Computed values

## 2H-Ge
DFT-PBE results
remark: doubtful
elastic stiffness c44: 35.25 GPa
Poisson's ratio (Hill): 0.207
Vickers hardness (empirical model): 6.644 GPa
longitudinal wave speed c_L in a polycrystal: 4.857 km s⁻¹
speed of sound (shear waves, polycrystal): 2.953 km s⁻¹
elastic Debye temperature θ_D: 337.2 K
experiment: Ge (Fd-3m): Poisson's ratio = 0.28, longitudinal speed of sound = 5400 m/s (low frequency); Ge (cubic, Fd-3m): transverse speed of sound = 3.2 km/s; Ge (diamond, Fd-3m): Vickers hardness = 780 kgf/mm², Debye temperature = 374 K (300 K)

## B3P2As [Cm]
MACE-MPA-0 (machine-learned potential) results
remark: without LO-TO splitting
highest phonon wavenumber at q = 0 (without LO–TO splitting): 583 cm⁻¹